Calculated properties

* a-Ta53Si26Y15W6: r2SCAN (remark: a learned potential made the glass) density 11.19 g/cm³, mean coordination 11.9, mean bond length 2.987 Å, formation energy -0.167 eV/atom
* non-crystalline 72.1ZnO-16.3Ga2O3-11.6SnO2 (mol%): r2SCAN+rVV10 (remark: a learned potential made the glass) density 5.607 g/cm³, Young's modulus 100 GPa, mean coordination of the cations 4.44, mean bond length 1.970 Å, formation energy -1.72 eV/atom
* non-crystalline 42.9In2O3·57.1SnO2: r2SCAN (remark: a learned potential made the glass) static dielectric constant 16.1
* non-crystalline Sb13Se87: r2SCAN+rVV10 (remark: a learned potential made the glass) density 4.570 g/cm³, Young's modulus 14.1 GPa, mean bond length 2.466 Å, formation energy 0.0141 eV/atom
* non-crystalline 65.9HfO2-19.8Al2O3-14.4SiO2 (mol%): r2SCAN+rVV10 (remark: a learned potential made the glass) density 6.790 g/cm³, Young's modulus 133 GPa, mean coordination of the cations 5.41, mean bond length 1.976 Å, formation energy -3.45 eV/atom
* amorphous boron silicon lanthanum oxynitride (Si/(B+Si+La) = 0.29, La/(B+Si+La) = 0.18, N/(N+O) = 0.24): r2SCAN (remark: a learned potential made the glass) static dielectric constant 9.22
* non-crystalline Si40B8C52 (ρ = 2.400 g/cm³): r2SCAN (remark: a learned potential made the glass) static dielectric constant 10.6
* non-crystalline Sb24S58Te18: r2SCAN+rVV10 (remark: a learned potential made the glass) density 4.104 g/cm³, Young's modulus 19.0 GPa, mean bond length 2.482 Å, formation energy -0.0661 eV/atom